DFT results

Compound  System  Theory  Remark  Result
clean a-Al₂O₃ slab  surface Al atom (bonded to 3 O, and to N of the adsorbate; 0.1 Å below the adsorbate-free surface's top heavy atom) beside intact adsorbed SiMe3(NMe2), areal coverage of 0.90 per square nanometer  r2SCAN ΔSCF on r2SCAN+rVV10 geometries  its lab check passed, but had no case like this; one small patch, and a learned potential made the glass; at best metastable, as a reacted form is lower  binding energy offset of the aluminum 2p3/2 photoemission peak from the substrate's own peak -1.00 eV; initial-state term of ΔEB(Al 2p3/2) relative to the substrate line -1.12 eV; final-state contribution to the Al 2p3/2 core-level shift relative to the substrate peak 0.12 eV
AlN(0001) surface with three F atoms per four surface Al atoms  surface Al atom (bonded to 3 N, and to Cl of the adsorbate; 1.7 Å below the adsorbate-free surface's top heavy atom; one of 3 alike) beside intact adsorbed SiCl4, areal coverage of 1.00 per square nanometer  HSE06 ΔSCF on r2SCAN+rVV10 geometries  its lab check passed, but had no case like this; the slab has an unscreened polarization field; the slab's own field lowers the top's lines by roughly 0.55 eV against the substrate's; at best metastable, as a reacted form is lower; a bond of the surface opens  binding energy offset of the aluminum 2p3/2 photoemission peak from the substrate's own peak 0.52 eV